We ran r²SCAN on a Ga atom (bonded to 5 O; 4.00 Å from the defect) at interstitial H (charge -1; as a hydroxyl; nearest metals Ga at 2.5 Å, In at 2.7 Å, Ga at 2.8 Å, In at 3.1 Å and Ga at 3.3 Å) in non-crystalline In-Ga oxide of metal composition In:Ga = 1:1 (remark: such values missed their lab check; a learned potential made the glass; it may ionize in a larger cell; metals trap two of the electrons, and in HSE06 such forms are almost never as stable as charge +1; includes a lasting rearrangement of the glass) and found that its quadrupole coupling C_Q of ⁷¹Ga is -8.3 MHz and its field-gradient asymmetry η is 0.39.
We ran LAK on r2SCAN geometries on a Ga atom (bonded to 4 O; 3.64 Å from the defect) at an O vacancy holding one H (charge +1; as H on metal; the missing O was bonded to 3 Ga; nearest metals Ga at 1.7 Å, Ga at 2.0 Å, Ga at 2.2 Å, Ga at 3.5 Å and Ga at 3.5 Å) in amorphous InGaZnO_x (In/Ga/Zn molar ratio 1/3/2) (remark: such values missed their lab check; a learned potential made the glass) and found that its quadrupole coupling C_Q of ⁷¹Ga is 16.5 MHz.